DFT results

DFT (r2SCAN) predicts that Ge substituting for P in NaHgPO4 [Cmcm] (1 in 4) has a net spin magnetisation per cell of 1 μ_B and a maximum local spin moment of 0.282 μ_B.